AlGa$_2$Sb$_3$ (P3m1) / GW (G0W0 from PBEsol) / calculated bandgap energy 0.80 eV
Ag$_3$SI (R3) / GW (G0W0 from PBE) / calculated bandgap energy 1.00 eV; vs experiment: Ag3SI (β, Pm-3m): optical gap 1.11 eV (298 K, annealed, photoacoustic spectroscopy)
ZrMoP2 (Imm2), +0.5% uniaxial strain along [001] / GGA-PBE / calculated bandgap energy 0.00 eV
NiZnRb$_2$Cl$_6$ (P$\bar{3}$m1) / rSCAN / calculated bandgap energy 2.39 eV